Calculated properties

interstitial H in amorphous In-Zn oxide (In:Zn = 1:3), charge +1, as a hydroxyl whose O is bonded to Zn at 2.06 Å, In at 2.16 Å, In at 2.30 Å, with the next O 1.56 Å from H by r²SCAN (remark: a learned potential made the glass; this method's wavenumbers just missed their lab check) -> ν_O-H (harmonic) 2653 1/cm, interatomic distance of the O–H bond 1.019 Å, QTAIM charge of H 0.62 e